Calculated properties

* a-SiO_x with x = 1.75 (simulation cell: Si40O70), reaction Si-Si + HF → Si-F + H-Si of one molecule with one Si-Si bond, at one 2.35 Å bond picked for a low product, with the attacked Si bonded to 3 O and 1 Si, and the leaving Si to 3 O and 1 Si at angles of 106°, 111° and 113° to the bond: r2SCAN+rVV10 (remark: this method missed its lab check on reaction energies; the glass is a bond-switching model) Gibbs free energy of reaction at 25 °C with each gas at 1 bar -1.48 eV, Gibbs free energy of reaction at 400 °C with each gas at 1 bar -0.88 eV, Gibbs free energy of reaction at 900 °C with each gas at 1 bar -0.11 eV
* a-Al2O3 slab with 7.2 surface OH per nm², reaction [C2H3O2]* + Mo(PhEt)2 → [C2H3O2]Mo(PhEt)* + PhEt (Mo(PhEt)2 = bis(ethylbenzene)molybdenum) at a full inhibitor layer of acetic acid (bound by AcOH + OH* → C2H3O2* + H2O; 5.4 per nm²), less one molecule per cell,, 1.11 nm² periodic slab model: r2SCAN+rVV10 (remark: not checked against measurements; a higher saddle may lie on the way; an unconfirmed saddle; one patch of a glass that a learned potential made; the reference layer relaxed to a lower form; the slab has a lower form) transition-state energy relative to the separated reactants 0.84 eV, ΔE‡ (from the adsorbed state) 1.49 eV
* 4H-SiC (P63mc), Al on Si's site next to a vacancy of C, 4H polytype, charge -2, spin 1/2, on the hexagonal site of Si and the quasi-cubic site of C, about Cs symmetry, nucleus: C with 4 Si at 1.89 to 1.90 Å, 4.82 Å from the atom with the most spin, mean of 2 alike: r2SCAN on HSE06 geometries (remark: in a test radical the isotropic part was over 25% off the all-electron value) ¹³C isotropic hyperfine parameter a_iso 2.83 MHz, b(¹³C) (where A∥ = a + 2b) 0.26 MHz
* the gas-phase ion-pair formation e⁻ + CH2SiH3 → SiH3⁺ + CH2⁻ + e⁻, parent molecule: silylmethyl radical: CCSD(T)//ωB97X-D3(BJ) (remark: not checked against measurements) reaction threshold energy from thermochemistry at 0 K 11.59 eV
* electron-impact fragmentation of RhO3 gas into the cation RhO2⁺ and the atomic anion O⁻: PBE0-D3(BJ)//ωB97X-D3(BJ) (remark: not checked against measurements) reaction threshold energy from thermochemistry at 0 K 11.69 eV
* chlorinated m-HfO2(-111) (2.3 terminal Cl/nm², 6.9 bridging Cl/nm²), reaction Cl* + BuSH → SBu* + HCl (BuSH = butanethiol), 1.31 nm² periodic slab model: r2SCAN+rVV10 (remark: this method missed its lab check on barriers; includes the strain of a crowded layer) ΔE‡ (from the adsorbed state) 1.72 eV, transition-state energy relative to the separated reactants 1.19 eV
* gaseous tBuSH, name: tert-butanethiol: binary-encounter-Bethe (BEB) theory on Hartree-Fock orbitals with an ωB97M-V threshold maximum total electron ionization cross section σ_max 14.5 Å²
* a-SiO2 slab with 4.1 surface OH per nm², reaction O-H* + Ru(C6H6)(chd) → O-Ru(C6H6)(chd·H)* (Ru(C6H6)(chd) = (benzene)(1,3-cyclohexadiene)ruthenium) at a full inhibitor layer of acetic acid (bound by AcOH + OH* → C2H3O2* + H2O; 3.4 per nm²), 1.45 nm² periodic slab model: optB88-vdW//r2SCAN+rVV10 (remark: not checked against measurements; a spectator ligand has slipped on or left its metal; one patch of a glass that a learned potential made; the slab has a lower form) transition-state energy relative to the separated reactants 1.52 eV, ΔE‡ (from the adsorbed state) 2.48 eV, inhibitor-induced shift in transition-state energy (inhibited minus uninhibited surface, each at its best site) 2.04 eV, adsorbed-product state energy with respect to the isolated reactants 0.26 eV
* H3PO4-assisted hydrolysis of the Si–N bond in the SiCN cluster model Si(OH)3-NHCH3 in aqueous solution, explicit solvation by 3 further H2O, 1 mol dm⁻³ etchant, by an associative mechanism: LC-ωPBE-D3(BJ)/SMD//B3LYP-D4 (remark: this method missed its lab check; in ωB97M-V/SMD it lies below a neighboring minimum, so is no barrier from that side) G_rel of the 2nd TS (H transfer, 25 °C, reference: reactants at infinite separation) -18.5 kJ/mol
* β-phase Si3N4(0001) with 6.0 nm⁻² OH and 6.0 nm⁻² NH, with 0.7 nm⁻² OH exchanged for F, in-plane supercell area: 1.50 nm2: r2SCAN+rVV10 (remark: the starting surface has a lower form) energy of the highest occupied electronic state in the slab's upper half, with the vacuum level at zero -6.75 eV, conduction band minimum of the slab's upper half relative to vacuum -1.39 eV
* MgO (Fm-3m), interstitial H, charge -1, no free-carrier scattering, 1e20 defects/cm³: PBEsol (partly with r2SCAN force constants) + T-matrix and Boltzmann transport (remark: the same calculation in r2SCAN missed its lab check on dopants that give free carriers; the defect's scattering is probably a little low) κ_ph at T = 200 K 58.2 W m⁻¹ K⁻¹, κ_ph at T = 400 K 31.5 W m⁻¹ K⁻¹, κ_ph at T = 600 K 20.9 W m⁻¹ K⁻¹
* gas-phase reaction SiI3OCH(CH2N(CH3)2)(CH3) → SiI3OC(CH2)(CH3) + HN(CH3)2: r2SCAN+rVV10//PBE0-D3(BJ) (remark: not checked against measurements) Δ_rH(298 K) 78.1 kJ/mol